{"compound": "Sr3Ag2Zn2P4", "space_group": "P-3m1", "system": "neutral Ag vacancy, 33-atom cell, from the pure elements", "method": "MACE-MPA-0 (machine-learned potential)", "formation energy [eV]": 0.38}
{"compound": "FH11Sc4", "space_group": "Cm, #8", "system": "neutral hydrogen vacancy defect (Vac_H) (site 7 of 11), 32-atom supercell, referenced to the pure elements", "method": "DFT-LDA", "remark": "doubtful: it includes the strain energy of another functional's geometry", "formation energy [eV]": 0.50}
{"compound": "CN5NbTi5", "space_group": "P3m1, #156", "system": "neutral nitrogen vacancy defect (Vac_N) (site 5 of 5), 48-atom supercell, referenced to the pure elements", "method": "r2SCAN meta-GGA", "formation energy [eV]": 3.05}
{"compound": "CaNbSi2O7", "space_group": "C2", "system": "neutral H interstitial, 33-atom cell, from the pure elements", "method": "DFT (PBEsol)", "formation energy [eV]": 0.11}
{"compound": "Y-Rh-Au compound Y5Rh2Au", "space_group": "Fmmm, #69", "system": "neutral rhodium vacancy defect (Vac_Rh), 32-atom supercell, referenced to the pure elements", "method": "MACE-MPA-0 (machine-learned potential)", "formation energy [eV]": 2.39}
{"compound": "ordered Ba0.5Sr0.125Ca0.375", "space_group": "P4/mmm, #123", "system": "neutral strontium on the barium site (Sr_Ba), 32-atom supercell, referenced to the pure elements", "method": "HSE06 hybrid DFT", "remark": "doubtful: it includes the strain energy of another functional's geometry", "formation energy [eV]": 0.01}
{"compound": "AlClH4Na2O4", "space_group": "P4/nmm, #129", "system": "neutral sodium vacancy defect (Vac_Na), 48-atom supercell, referenced to the pure elements", "method": "DFT-LDA", "remark": "doubtful: it includes the strain energy of another functional's geometry", "formation energy [eV]": 5.52}
{"compound": "Cr-Al compound CrAl2", "space_group": "Cmcm, #63", "system": "neutral aluminum vacancy defect (Vac_Al) (next to 10 Al and 4 Cr), Cr-rich case, periodic cell with 48 atoms", "method": "AM05", "remark": "doubtful: it includes the strain energy of another functional's geometry", "formation energy [eV]": 1.41}